Q: What does r2SCAN+rVV10 give for WZn$_3$As$_4$ (space group Pmn2$_1$, no. 31)?
A: The ΔE$_f$ is 0.03 eV/atom.

Q: What does r2SCAN+U give for NiCr$_2$ZrO$_6$ (space group P$\bar{3}$m1, no. 164)?
A: The ΔE$_f$ is -2.25 eV/atom.